Q: What does r²SCAN+rVV10 give for 2H-NbTe2 (P63/mmc)?
A: The bulk elastic modulus is 33 GPa.

Task: estimate the r2SCAN result for Ga6Co5 (Immm, No. 71).
Answer: bulk elastic modulus 153 GPa

Task: estimate the r2SCAN result for PtP2O6 (Pmna, No. 53).
Answer: bulk elastic modulus 38 GPa

Q: What does r2SCAN give for VRuB3 (Cmcm)?
A: The bulk elastic modulus is 306 GPa.